Compound, Symmetry, System, Theory, Remark, Result
Nb5Al3, #140, "(101) face, film thickness 9.1 Å", DFT-r2SCAN, -, N(E) within ~0.2 eV of EF 0.885 states/eV per atom
Ag4CuIn, #38, "(010) face, film thickness 5.9 Å", DFT-HSE06, doubtful, N(E) within ~0.2 eV of EF 0.284 states/eV per atom
CaScSb, I4/mmm, -, vdW-DF-cx, -, N(E) within ~0.2 eV of EF 1.159 states/eV per atom
Sc3AuIn2, P4/mmm, "(110) surface, 9.4 Å film", DFT-PBEsol, doubtful, N(E) within ~0.2 eV of EF 0.959 states/eV per atom
Cr2TaNbC4, #166, -, DFT-HSE06, -, N(E) within ~0.2 eV of EF 0.171 states/eV per atom; spin polarization near EF 18.78 %; maximum local spin moment 2.501 Bohr magnetons
MgRh3In2, #123, -, DFT-HSE06, -, N(E) within ~0.2 eV of EF 0.155 states/eV per atom
CrRh2, #139, "(001) face, film thickness 11.0 Å", DFT-r2SCAN, -, N(E) within ~0.2 eV of EF 1.113 states/eV per atom
Au2SiTe4, -, "(101)-oriented slab, slab thickness of about 10 Å, indexed in the ordered cell, Te atoms nearest the surface replaced with Se", DFT-r2SCAN, -, N(E) within ~0.2 eV of EF 0.542 states/eV per atom
Y4RuNi3, #123, -, DFT-PBEsol, -, N(E) within ~0.2 eV of EF 0.521 states/eV per atom; G_VRH 43.03 GPa; Young's modulus (Voigt–Reuss–Hill average) 112.9 GPa; elastic stiffness constant C11 176.8 GPa; elastic stiffness constant C12 59.14 GPa; elastic stiffness constant C13 66.62 GPa
MnP-type PdSi, Pnma, -, DFT-HSE06, -, N(E) within ~0.2 eV of EF 0.198 states/eV per atom
AuAl, #140, "(100) face, film thickness 13.1 Å", DFT-r2SCAN, -, N(E) within ~0.2 eV of EF 0.254 states/eV per atom
IrNi5Zn4, #123, "(110) face, film thickness 5.6 Å", DFT-PBEsol, -, N(E) within ~0.2 eV of EF 0.839 states/eV per atom
TaSiTe, #129, "2D form, 1L", r2SCAN+D3(BJ), -, N(E) within ~0.2 eV of EF 0.403 states/eV per atom
Zr2Se, #194, "(11-20) face, film thickness 3.5 Å", DFT-r2SCAN, -, N(E) within ~0.2 eV of EF 0.796 states/eV per atom
Be2Hf, #191, "(11-20) face, film thickness 5.7 Å", DFT-r2SCAN, -, N(E) within ~0.2 eV of EF 0.803 states/eV per atom
MgRuGa, -, "(110)-oriented slab, film thickness ~14 Å", DFT-HSE06, -, N(E) within ~0.2 eV of EF 0.322 states/eV per atom
Mg3Ag2Ga9, #12, "(100) face, film thickness 12.0 Å", DFT-PBEsol, doubtful, N(E) within ~0.2 eV of EF 0.346 states/eV per atom
Sc5Al3, #123, "(110) face, film thickness 8.8 Å", DFT-HSE06, -, N(E) within ~0.2 eV of EF 0.741 states/eV per atom
Hf2Ni2Zn3, C2/m, "(100) surface, 4.1 Å film", DFT (LDA), -, N(E) within ~0.2 eV of EF 0.927 states/eV per atom
W4Ni3, #8, "(010) face, film thickness 5.3 Å", r2SCAN+rVV10, "doubtful: the cells may differ in a second way, such as a distortion that only some of them made, so their differences needn't come from the stated change", N(E) within ~0.2 eV of EF 0.945 states/eV per atom
Sc2As, P-62m, -, DFT-HSE06, -, N(E) within ~0.2 eV of EF 0.655 states/eV per atom
Ta4WC5, C2/m, "(100) surface, 13.5 Å film", DFT-r2SCAN, -, N(E) within ~0.2 eV of EF 0.409 states/eV per atom
Sc3Ir2Sn, #123, "(110) face, film thickness 8.8 Å", DFT-r2SCAN, -, N(E) within ~0.2 eV of EF 0.613 states/eV per atom
Ir2ZnAl, Fm-3m, "(110) surface, 6.3 Å film", DFT-r2SCAN, doubtful, N(E) within ~0.2 eV of EF 0.558 states/eV per atom
TiNiGa, #189, -, DFT-r2SCAN, -, N(E) within ~0.2 eV of EF 0.551 states/eV per atom
NiAu8, #139, -, DFT-PBEsol, -, N(E) within ~0.2 eV of EF 0.384 states/eV per atom
MnNi3Ga, #15, "(010) face, film thickness 12.9 Å", DFT-PBEsol, -, N(E) within ~0.2 eV of EF 0.760 states/eV per atom; spin polarization near EF -17.78 %; maximum local spin moment 3.133 Bohr magnetons
L12 CrPt3, Pm-3m, "(111) surface, 8.9 Å film", DFT-r2SCAN, doubtful, N(E) within ~0.2 eV of EF 1.407 states/eV per atom
SrPd5Bi2, #71, -, optB86b-vdW, -, N(E) within ~0.2 eV of EF 0.523 states/eV per atom
Ni6SnSe2, I4mm, -, r2SCAN+rVV10, -, N(E) within ~0.2 eV of EF 0.618 states/eV per atom
ScSnTe, P4/nmm, "(100) surface, 10.1 Å film", r2SCAN+SOC, -, N(E) within ~0.2 eV of EF 0.556 states/eV per atom
HfZn2Ga2, #63, "(001) face, film thickness 7.7 Å", DFT-r2SCAN, -, N(E) within ~0.2 eV of EF 0.446 states/eV per atom